Calculated properties

| compound | symmetry | system | functional | calculated largest Eg near the Fermi energy [eV] | calculated highest occupied to lowest unoccupied eigenvalue gap [eV] | measured |
|---|---|---|---|---|---|---|
| Ge9Si7 | Cm | - | HSE06 | 1.074 | 1.074 | - |
| MgGa2SiN4 | I-42m | Ge substituting for Ga (Ge_Ga), 1 out of 10 | HSE06 | 3.975 | 0.000 | - |
| Cu2ZnSiSTe3 | Cm | Hg substituting for Zn (Hg_Zn), 1 out of 4 | DD-r²SCANH | 0.988 | 0.988 | - |
| open-framework Si (Si24) | - | substitutional Fe (Fe_Si) (site 1 of 3), 1 out of 36 | B1WC | 0.923 | 0.923 | undoped Si (open-framework Si24, Cmcm): band gap = 1.3 eV (quasidirect) |